PET-OMat-S (machine-learned potential) gives Au6CSi2 in P-62m, no. 189 (remark: without LO-TO splitting) a maximum zone-center phonon frequency (no LO-TO splitting) of 357 cm^-1.